Calculated properties

We ran r2SCAN+rVV10 on the etch step (*O)3SnF + HCl(g) → (*O)2SnClF···*OH (HCl adding across the Sn-O back bond; Sn in place of the reacting Si atom) on α-cristobalite SiO2(101) with 4.9 single silanols per nm² (1.63 nm² cell) (remark: this method missed its lab check on barriers) and found that its barrier height ΔE‡ above the adsorbed pre-reaction complex is 0.22 eV, its relative TS energy (separated reactants = 0) is -0.28 eV and its ΔE‡_rev is 0.83 eV. We ran HSE06+rVV10 on r2SCAN+rVV10 geometries on a single Ir adatom on suspended graphene containing a H-passivated divacancy, one H on each of its 4 edge atoms (remark: the same calculation in r2SCAN+rVV10 missed its lab check; a lower state that displaces an atom of the sheet isn't counted) and found that its binding strength at the deepest site, measured from the isolated atom (positive if bound) is 3.74 eV and its relative energy of the deepest site (zero: adatom on pristine sheet) is -2.56 eV. We ran r2SCAN+rVV10 on Te_Se in free-standing monolayer 1T-SnSe₂ and found that its equilibrium charge state at midgap is 0.00 e. We ran transition-state theory on r2SCAN+rVV10 on the reaction MoO2Cl2 → MoO2Cl* + Cl* at a full inhibitor layer of (diethylamino)trimethylsilane (bound by SiMe3(NEt2) → C4H10N* + SiC3H9*; 1.3 per nm²) on clean Mo(110) (1.54 nm² surface unit cell, gas-phase pressure of 10 Pa) (remark: not checked against measurements; a lower path may exist; from a constrained structure, not a true saddle; the inhibitors move aside, over an unknown barrier; the top may be a constrained point on the way into the layer; with estimated vibrations) and found that its Arrhenius activation energy for reaction from the adsorbed state (400 °C) is 0.87 eV, its log10 of the pre-exponential factor for the reaction from the adsorbed state in s⁻¹ at 400 °C is 13.9, its log10[k(400 °C)/s⁻¹] for the adsorbed precursor state reacting is 7.4, its log10(k_−1/s⁻¹) for the reverse step at 400 °C is -15.0 and its log10 of the reactive sticking probability at 400 °C is -1.0.